Task: estimate the HSE06 result for a substitutional aluminum atom adjacent to a substitutional boron atom in carbon (Fd-3m, no. 227) (charge -1, spin 1/2, about C3v symmetry, nucleus: C with 1 B at 1.54 Å and 3 C at 1.54 Å, 1.54 Å from the atom with the most spin, mean of 3 alike).
Answer: principal ¹³C hyperfine value (smallest in size) -5.29 MHz, principal ¹³C hyperfine value (middle in size) -12.8 MHz, principal ¹³C hyperfine value (largest in size) -14.1 MHz and core-polarization part of the isotropic ¹³C hyperfine coupling -0.62 MHz

Task: estimate the HSE06 result for a chlorine atom occupying a carbon lattice site adjacent to a nitrogen atom occupying a carbon lattice site in 4H-silicon carbide (4H polytype, charge -1, spin 1/2, on the hexagonal site of C and the hexagonal site of C, about C1 symmetry, nucleus: C with 4 Si at 1.84 to 1.90 Å, 1.84 Å from the atom with the most spin).
Answer: principal ¹³C hyperfine value (smallest in size) 26.8 MHz, principal ¹³C hyperfine value (middle in size) 27.1 MHz, principal ¹³C hyperfine value (largest in size) 32.7 MHz and core-polarization part of the isotropic ¹³C hyperfine coupling -0.21 MHz

Task: estimate the HSE06 result for a barium atom occupying a hafnium lattice site adjacent to a carbon atom occupying an oxygen lattice site in monoclinic hafnium oxide (P21/c, no. 14) (charge +1, spin 1/2, on the O site with 3 Hf at a mean 2.08 Å, about C1 symmetry, nucleus: C with 2 O at 1.40 to 1.42 Å and 2 Hf at 2.37 to 2.46 Å, part of the defect and with the most spin) (remark: this charge is never the stable one).
Answer: principal ¹³C hyperfine value (smallest in size) 39.1 MHz, principal ¹³C hyperfine value (middle in size) 41.2 MHz, principal ¹³C hyperfine value (largest in size) 245 MHz and core-polarization part of the isotropic ¹³C hyperfine coupling -76.9 MHz

Task: estimate the HSE06 result for C on B's site next to Si on B's site in BN (F-43m) (charge +1, spin 1/2, about Cs symmetry, nucleus: C with 3 N at 1.45 Å, part of the defect and with the most spin) (remark: this charge is never the stable one).
Answer: principal ¹³C hyperfine value (smallest in size) 107 MHz, principal ¹³C hyperfine value (middle in size) 107 MHz, principal ¹³C hyperfine value (largest in size) 346 MHz and core-polarization part of the isotropic ¹³C hyperfine coupling -98.0 MHz

Task: estimate the HSE06 result for a carbon atom occupying an oxygen lattice site adjacent to a titanium atom occupying an indium lattice site in c-indium oxide (charge +2, spin 1/2, on the In site with 6 O at a mean 2.19 Å, about C1 symmetry, nucleus: C with 1 O at 1.37 Å, 1 Ti at 1.99 Å and 2 In at 2.40 to 2.46 Å, part of the defect and with the most spin).
Answer: principal ¹³C hyperfine value (smallest in size) -2.58 MHz, principal ¹³C hyperfine value (middle in size) -12.0 MHz, principal ¹³C hyperfine value (largest in size) 138 MHz and core-polarization part of the isotropic ¹³C hyperfine coupling -57.6 MHz